Calculations on In5Al2GaS8 in C2 with r²SCAN yield a volume of 23.6 Å3/atom. With PBEsol, we obtain for Cu2CdSnO4 in C2/m ((001)-plane biaxial strain: -1%) a volume of 13.8 Å3/atom. With PBE, we obtain for Ta4Nb2Ni7 in R-3m a volume of 13.9 Å3/atom. With PBE+D3, we obtain for InGa2P3 in P3m1 a volume of 22.4 Å3/atom.